DFT results

HfTiSiGeO8 (I-4m2) was studied in r2SCAN, where its calculated smallest direct gap equals 3.569 eV.

When unstrained SnO2 (P42/mnm) is measured, the band gap is 3.5 eV (approximate). anatase-type SnO2 (I41/amd) (+2% uniaxial strain along [001]) was studied in PBE0@PBE, where its calculated smallest direct gap equals 4.565 eV.

Within PBEsol, Ge2ZrTiO6 (I4mm) is found to have a calculated smallest direct gap of 2.589 eV.

As measured, MgO (rock-salt, Fm-3m) has a band gap of 8.0 eV (approximate value). Within HSE06, MgO (F-43m) is found to have a calculated smallest direct gap of 5.236 eV.